Calculated properties

Experimentally, AgGaS2 (I-42d) has a refractive index of 2.32 (chalcopyrite).
Task: estimate the HSE06 result for chalcopyrite silver gallium sulfide (I-42d, tetragonal).
Answer: onset of strong absorption (10 per μm) 3.791 eV, reflectance at 589 nm 17.94 %, refractive index at 589 nm 2.469, extinction coefficient at 589 nm 0.001, refractive index at 193 nm 2.547 and extinction coefficient at 193 nm 1.463

Task: estimate the rVV10 result for CF$_2$OS (P2$_1$/c, monoclinic) (-1.5% biaxial strain in the (010) plane).
Answer: energy relative to the unstrained cell 0.588 meV/atom and mean in-plane stress, positive in tension -0.432 GPa

Task: estimate the rev-vdW-DF2 result for YAlI (P-3m1).
Answer: energy of formation -1.09 eV/atom

Q: What does EV93 give for SrCaTiO$_4$ (Cmcm, orthorhombic)?
A: The computed smallest direct gap is 2.167 eV.

Task: estimate the rMS-RPBEl result for Na2ScSbTe4 (P2/m).
Answer: energy of formation -0.87 eV/atom

Task: estimate the r²SCAN result for AgScSiSe$_4$ (I-4, tetragonal).
Answer: mean electron mass 0.79 m_e

Task: estimate the SevenNet-0 (machine-learned potential) result for In$_2$Ga$_3$As$_2$Bi$_3$ (Imm2, orthorhombic).
Answer: bulk modulus 36 GPa

Q: What does r²SCAN give for chalcopyrite silver indium sulfide (-0.5% uniaxial strain along [110])?
A: The mean electron mass is 0.13 m_e.